bare Ru(0001), C atom (bonded to O and Co, and to 3 Ru of the surface; one of 4 alike) of intact adsorbed dicobalt hexacarbonyl tert-butylacetylene, coverage 0.63 per nm² by RPBE ΔSCF on r2SCAN+rVV10 geometries (remark: its lab check passed, but had no case like this; partly dissociated, with a bond stretched by over 18%) -> binding energy of the C 1s photoemission line (zero at the Fermi level, calibrated using one measured line) 285.26 eV
aminated m-HfO2(001) surface with bridging NH2 and bridging OH coverages of 3.8 and 3.8 nm⁻², respectively, C atom (in C6O6W; bonded to O and W, and to N of the surface) of reacted W(CO)6 (turned into C6H2NO6W (with NH2 from the slab, on Hf)), 0.95 nm⁻² coverage by PBEsol ΔSCF on r2SCAN+rVV10 geometries (remark: its lab check passed, but had no case like this; the surface is metastable, as it has a lower form; other products may be lower; less sure, as electrons probably drifted into a level that the hole pulls down) -> C 1s binding energy (referenced to the vacuum level of the adsorbate-free surface, calibrated to one measured line) 291.35 eV
clean α-Al2O3(1-102) surface, C atom (bonded to 2 H, C and S) of intact adsorbed EtSH, 0.82 nm⁻² coverage by HSE06 ΔSCF on r2SCAN+rVV10 geometries (remark: its lab check passed, but had no case like this; at best metastable, as a reacted form is lower) -> C 1s binding energy (referenced to the vacuum level of the adsorbate-free surface, calibrated to one measured line) 291.40 eV
O-terminated TiN(111) (1 ML of O on the sites of the next N layer, with H on one third of the O atoms), C atom (in C2H6Al; bonded to 3 H and Al; C-Al 1.99 Å) of the adsorbed product of the step O-H* + AlMe3 → O-AlMe2* + CH4, 1.08 nm⁻² coverage by PBEsol ΔSCF on r2SCAN+rVV10 geometries (remark: its lab check passed, but had no case like this; an idealized termination; the product may have lower forms; the hole is probably overscreened in this small cell) -> binding energy of the C 1s photoemission line (zero at the Fermi level, calibrated using one measured line) 284.07 eV
pristine AlN(10-10), C atom (in C9H17HfN2; bonded to H, 2 C and Hf; one of 5 alike) of reacted HfCp(NMe2)3 (split into C9H17HfN2 (on Al and N) and C2H6N (on Al)), 0.59 nm⁻² coverage by r2SCAN ΔSCF on r2SCAN+rVV10 geometries (remark: its lab check passed, but had no case like this; other products may be lower) -> C 1s binding energy (referenced to the vacuum level of the adsorbate-free surface, calibrated to one measured line) 290.08 eV
hydroxylated monoclinic ZrO2(-111), with 4.5 bridging OH per nm², C atom (bonded to 3 H and N; C-N 1.45 Å) of intact adsorbed Zr(NMe2)4, coverage 0.75 per nm² by r2SCAN ΔSCF on r2SCAN+rVV10 geometries (remark: its lab check passed, but had no case like this; a bond of the surface opens) -> C 1s binding energy (referenced to the vacuum level of the adsorbate-free surface, calibrated to one measured line) 290.55 eV
hydroxylated wurtzite ZnO(0001), with 5.6 bridging OH per nm², C atom (bonded to 3 H and C; C-C 1.50 Å) of intact adsorbed acetylacetone (enol), coverage 0.92 per nm² by PBEsol ΔSCF on r2SCAN+rVV10 geometries (remark: the slab has an unscreened polarization field; the slab's own field lowers the top's lines by roughly 0.2 eV against the substrate's; at best metastable, as a reacted form is lower; a bond of the surface opens) -> C 1s binding energy (referenced to the vacuum level of the adsorbate-free surface, calibrated to one measured line) 288.40 eV
amorphous SiO2 bearing 2.1 trimethylsiloxy (OSiMe3) groups and 2.1 OH per nm², C atom (in C5H10O2; bonded to 4 C) of reacted tBuCOOH (turned into C6H13O2 (with CH3 from the slab, on Si)), 0.69 nm⁻² coverage by HSE06 ΔSCF on r2SCAN+rVV10 geometries (remark: its lab check passed, but had no case like this; one small patch, and a learned potential made the glass; the surface is metastable, as it has a lower form; other products may be lower) -> C 1s binding energy (referenced to the vacuum level of the adsorbate-free surface, calibrated to one measured line) 289.74 eV